Computed values

r2SCAN+rVV10 predicts that the reaction Mn* + 2 Cl* + NH3(g) → Mn vacancy + MnCl(NH2)(g) + HCl(g) at a top Mn atom (originally bonded to 5 Cl) on MnCl2(10-14) (1.58 nm² cell) (remark: this method missed its lab check on which materials etch) has a ΔE_rxn per atom removed (overall reaction) of 4.14 eV. RPBE//r2SCAN+rVV10 gives the reaction Sn* + 4 F* + CH3CN(g) → Sn vacancy + SnF4(CH3CN)(g) at a top Sn atom (originally bonded to 6 F) on SnF4 (001) surface (in-plane supercell area: 1.65 nm2) (remark: not checked against measurements) a ΔE_rxn per atom removed (overall reaction) of 1.00 eV. rev-vdW-DF2//r2SCAN+rVV10 gives the reaction Hf* + 4 F* + 4 SiBr4(g) → Hf vacancy + HfBr4(g) + 4 SiFBr3(g) at a top Hf atom (originally bonded to 6 F) on a-HfOF2 (in-plane supercell area: 1.39 nm2) (remark: r2SCAN+rVV10 missed its lab check on which materials etch; one site of one small amorphous model) a ΔE_rxn per atom removed (overall reaction) of 1.20 eV. RPBE//r2SCAN+rVV10 gives the reaction Mg* + 2 F* + 2 SiCl4(g) → Mg vacancy + MgCl2(g) + 2 SiFCl3(g) at a top Mg atom (originally bonded to 3 O and 3 F) on fluorinated MgO(111), with 13.1 F per nm² (in-plane supercell area: 1.22 nm2) (remark: r2SCAN+rVV10 missed its lab check on which materials etch) a ΔE_rxn per atom removed (overall reaction) of 3.83 eV. rev-vdW-DF2//r2SCAN+rVV10 predicts that the etch reaction CuCl2(s) + SMe2(g) → CuCl2(SMe2)(g) of bulk CuCl2 (C2/m) (remark: only r2SCAN+rVV10 has a lab check's verdict) has a ΔE_rxn per atom removed (overall reaction) of 0.39 eV. RPBE//r2SCAN+rVV10 predicts that the reaction Al* + 3 F* + 3 CF3COOH(g) → Al vacancy + Al(CF3COO)3(g) + 3 HF(g) at a top Al atom (originally bonded to 3 O and 3 F) on fluorinated α-phase Al2O3(0001) with 15.3 F per square nanometre (in-plane supercell area: 1.37 nm2) (remark: r2SCAN+rVV10 missed its lab check on which materials etch) has a ΔE_rxn per atom removed (overall reaction) of 2.92 eV. ωB97M-V//r2SCAN+rVV10 predicts that the etch reaction NiCl2(s) + Hacnac(g) → NiCl(acnac)(g) + HCl(g) (acnac = 4-iminopent-2-en-2-olate) of bulk NiCl2 (R-3m) (remark: only r2SCAN+rVV10 has a lab check's verdict; another spin state is close in energy) has a ΔE_rxn per atom removed (overall reaction) of 2.24 eV. ωB97M-V//r2SCAN+rVV10 gives the etch reaction ScF3(s) + CH3CN(g) → ScF3(CH3CN)(g) of ScF3 in its bulk form (Pm-3m) (remark: only r2SCAN+rVV10 has a lab check's verdict) a ΔE_rxn per atom removed (overall reaction) of 2.52 eV.